rev-vdW-DF2 gives adsorbed RuH2(PF3) on Al-terminated RuAl(100) a shortest bond from adsorbate Ru to surface Al of 2.44 Å, a shortest bond from adsorbate Ru to surface Ru of 3.02 Å, a shortest bond from adsorbate H to surface Al of 1.78 Å, a Ru-P bond length within the adsorbate of 2.18 Å, a F-P bond length within the adsorbate of 1.59 Å and a Ru-H bond length within the adsorbate of 1.73 Å.